HSE06 (relaxed in HSE06) gives (2H)_O in low-density a-InGaZnO4 (density 5.24 g/cm³) (mean of the values at the individual sites) (remark: a learned potential made the glass; not checked against measurements) a lowest E_m for one H jump from metal to metal, charge 0 of 0.77 eV, a minimum single-hop activation energy for 2 M–H → M–H + OH (q = 0) of 1.68 eV and a smallest single-jump barrier from two H on metal atoms to molecular H2 in the 0 charge state of 1.40 eV.